Calculated properties

At the r²SCAN+rVV10 level, trigonal InSnCrF₆ (P3) (remark: doubtful) shows an effective mass of electrons of 1.18 m₀. At the TASK level, InAl2P2As (P3m1) shows an effective mass of electrons of 0.34 m₀.